Computed values

We ran r2SCAN on NaCa$_{2}$IO$_{6}$ (P2$_{1}$/c, No. 14) and found that its volume is 13 Å³ per atom.